With MEAM (force field), we obtain for monoclinic Co7Cu in #12 (ε = +1% along [001], all other strain components zero) an E(ε) − E(0) of 0.968 meV per atom and a uniaxial stress σ (positive in tension) of 2.675 GPa.

Calculations on an atomically thin sheet of PtSe2 (biaxial strain ε_∥ = +1.5%) with PBE+SOC yield an E(ε) − E(0) of 4.810 meV per atom and a mean in-plane 2D stress (positive = tensile) of 1.264 N/m.

Calculations on B2 LaHg ((001) plane strained biaxially by +3%) with CHGNet 0.3.0 (machine-learned potential) yield an E(ε) − E(0) of 1.816 meV per atom and an average in-plane stress (σ_xx + σ_yy)/2 (tensile > 0) of 0.423 GPa.

Calculations on AuAg9InSn in P4mm (+1% uniaxial strain along [001]) with PET-OMAD-S (machine-learned potential) yield an E(ε) − E(0) of 0.316 meV per atom and a uniaxial stress σ (positive in tension) of 0.572 GPa.

With GFN1-xTB (tight binding), we obtain for orthorhombic GeSi3 in #44 ((010) plane strained biaxially by +1.5%) an E(ε) − E(0) of 5.327 meV per atom and an average in-plane stress (σ_xx + σ_yy)/2 (tensile > 0) of 2.450 GPa.

Calculations on orthorhombic Ba2SrTi3O9 in #65 ((001) plane strained biaxially by -1%) with rigid-ion Morse (force field) yield an E(ε) − E(0) of 1.801 meV per atom and an average in-plane stress (σ_xx + σ_yy)/2 (tensile > 0) of -2.329 GPa.

Calculations on orthorhombic SnO in #31 ((010) plane strained biaxially by -0.5%) with PBE+D3(BJ)+SOC (remark: doubtful: it relaxed to a cell whose proportions differ from the given one's by over 8%) yield an E(ε) − E(0) of 0.265 meV per atom and an average in-plane stress (σ_xx + σ_yy)/2 (tensile > 0) of -0.509 GPa.

Calculations on rhombohedral KLiTa2O6 in #146 ((0001) plane strained biaxially by -1.5%) with PBEsol yield an E(ε) − E(0) of 3.456 meV per atom and an average in-plane stress (σ_xx + σ_yy)/2 (tensile > 0) of -2.678 GPa.

With GFN1-xTB (tight binding), we obtain for an atomically thin sheet of ZrTiS2Se2 (uniaxial ε = +1% along the shortest lattice translation) an E(ε) − E(0) of 0.586 meV per atom and a uniaxial membrane stress (negative in compression) of 0.451 N/m.

Calculations on monoclinic Cu2SnS3 in #9 ((001) plane strained biaxially by -2.4%) with r²SCAN yield an E(ε) − E(0) of 10.84 meV per atom and an average in-plane stress (σ_xx + σ_yy)/2 (tensile > 0) of -3.508 GPa.

Calculations on SrHfO3 in Imma (+3% biaxial strain in the (001) plane) with WC yield an E(ε) − E(0) of 21.86 meV per atom and an average in-plane stress (σ_xx + σ_yy)/2 (tensile > 0) of 8.267 GPa.

With LDA, we obtain for matlockite (PbFCl) in P4/nmm (-1.5% biaxial strain in the (001) plane) an E(ε) − E(0) of 2.377 meV per atom and an average in-plane stress (σ_xx + σ_yy)/2 (tensile > 0) of -1.351 GPa.